| compound | symmetry | method | Hg-site bond length averaged over the 12 nearest neighbours [angstrom] |
|---|---|---|---|
| Hg₃Cu₇ | C2/m, No. 12 | r2SCAN | 2.751 |